DFT results

* Zr3PtNi2Zn3 (P-62m), (10-10) surface, 6.0 Å film: PBEsol+DMFT largest long-lived d-shell local moment in the paramagnetic state 0.067 Bohr magnetons, largest unscreened (instantaneous) d-shell local moment 1.016 Bohr magnetons, mass enhancement factor 1.050
* Hf₂AgZn₂ (P4/mbm, No. 127), neutral missing Hf atom, 30-atom simulation cell: HSE06 hybrid DFT density of states N(E) averaged over approximately E_F ± 0.4 eV 0.522 states/eV per atom
* HgGaTeI, Ge incorporated on the Ga sublattice in a sheet, substitution level 1/9: r2SCAN meta-GGA (remark: doubtful) WF 4.36 eV
* TaAg2 (P6/mmm): HSE06 hybrid DFT average volume per atom 17.2 Å³/atom